Computed values

Crystal; Symmetry; System; Method; Remark; Result
Cr3Hf2Si; P6_3/mmc; La replacing Hf, 1 out of 12; SOGGA; doubtful: it includes the strain energy of another functional's geometry; substitution energy 2.4 eV
Mn4SnO8; C2/m; neutral Mn vacancy (4-fold site), 26-atom cell, from the pure elements; GGA-PBEsol; not the ground state; formation energy 3.5 eV
B2W; R-3m; neutral O interstitial, 36-atom host supercell, B-rich regime; r²SCAN; -; formation energy 1.1 eV
Cl4Cs2O2Os; I4/mmm; -; SG4; -; calculated smallest direct gap 1.794 eV
IrKSe2; R-3m; -; LAK; doubtful; hole mass (harmonic mean over directions) 0.866 m_e
Ge2NbRu3; P4/mmm; -; rev-vdW-DF2; doubtful: it includes the strain energy of another functional's geometry; formation energy -0.2 eV per atom
La4Rh4InGa; C2/m; -; SevenNet-l3i5 (machine-learned potential); doubtful: the cell and its end members may not have kept one structure; energy of mixing from La2Rh2Ga and La2Rh2In in the Cmce structure -0.423 meV/atom
Ni3Si; I4/mmm; (100) surface, 8.7 Å film; TASK; -; density of states within about 0.2 eV of the Fermi level 0.956 states/eV per atom
La2NbO8Ta; C2; neutral Ta self-interstitial, 24-atom simulation cell; GGA-PBEsol; -; "net spin moment of the cell 1 μB; largest spin moment on one atom 0.142 μB"
Cl3LiZn; C2/m; neutral Xe interstitial, 30-atom simulation cell; DFT-LDA; -; "calculated widest gap near the Fermi level 3.544 eV; calculated gap between filled and empty levels 3.544 eV"
AlGa2LaMg; I-4m2; (100) slab, thickness t = 6.5 Å; GGA-PBEsol; -; work function 4.1 eV
In2Mg2SrZn2; R-3m; neutral Sr-site vacancy, 49-atom simulation cell; DFT-LDA; -; density of states within about 0.4 eV of the Fermi level 0.335 states/eV per atom
Au4YZn3; R-3m; (10-10) slab, thickness t = 5.1 Å; GGA-PBEsol; -; density of states within about 0.2 eV of the Fermi level 0.480 states/eV per atom
Br6Li2Th; P-31m; -; HSE06+D3(BJ); doubtful: the k-points may have missed a band edge, or a crossing of bands; calculated band gap 5.4 eV
RbAgBr3; I4/m; neutral Ag vacancy (site 1 of 2), 30-atom cell, from the pure elements; GGA-PBEsol; -; formation energy 1.4 eV
YRhPO; P4/nmm; -; MACE-MPA-0 (machine-learned potential); -; bulk modulus 115 GPa
C3Nb2TaW3; P3m1; -; SG4; -; density of states within about 0.4 eV of the Fermi level 0.360 states/eV per atom
K3NaSn2Zn2; Pm; neutral K-site vacancy (site 3 of 3), 32-atom simulation cell; DFT-LDA; doubtful; "net spin moment of the cell 0.301 μB; largest spin moment on one atom 0.091 μB"
AsNaTe2Zr2; R-3m; Hf replacing Zr, 1 out of 8; r²SCAN; -; "lattice constant a 4.018 Å; lattice constant c 32.46 Å; mean distance from the doped site to its 6 nearest neighbours 2.815 Å; change in volume per atom -0.247 %"
SnP2O6F2; P-3; sheet, 2 layers; HSEsol; -; calculated smallest direct gap 6.935 eV
HfTa5C6; P-3m1; neutral C vacancy (site 2 of 3), 48-atom cell; r²SCAN; -; density of states within about 0.4 eV of the Fermi level 0.292 states/eV per atom
Mn2W; Fd-3m; Fe replacing Mn, 1 out of 16; r2SCAN+rVV10; -; density of states within about 0.4 eV of the Fermi level 1.171 states/eV per atom
ordered Mg0.25Hg0.75Te; Pmn2_1; neutral Te-site vacancy (site 2 of 3), 32-atom cell, chemical potentials of the pure elements; GGA-PBEsol; -; formation energy 1.8 eV
MnCu3N; Pm-3m; -; SCAN; -; magnetic moment 0.9 μB per atom
Rh5Zn4Si; P4/mmm; -; r2SCAN+SOC; doubtful: it includes the strain energy of another functional's geometry; formation energy -0.6 eV per atom
AsHfOs; P31m; neutral Hf-site vacancy, 27-atom cell, chemical potentials of the pure elements; AM05; doubtful: it includes the strain energy of another functional's geometry; formation energy 1.9 eV
ilmenite NiO3Ti; R-3; Sn replacing Ni, doped with 25% tin; BLYP; "not the ground state; doubtful"; calculated widest gap near the Fermi level 0.449 eV
TaWS3Se; Pm; -; rVV10; -; formation energy -0.9 eV per atom
Cd4HgO5; C2/m; (100) surface, 4.8 Å film; DFT-LDA; -; calculated band gap 0.2 eV
Au3PtSc4; Pmmm; neutral Au antisite on the Sc site (next to 6 Au, 2 Pt and 6 Sc), 32-atom cell, chemical potentials of the pure elements; PET-OMat-S (machine-learned potential); -; formation energy 0.0 eV
Al5Co2CuRu2; P4/mmm; -; SevenNet-l3i5 (machine-learned potential); -; formation energy -0.6 eV per atom
Ba3I2Si; Fddd; (010) slab, thickness t = 10.4 Å; HISS; -; calculated band gap 0.9 eV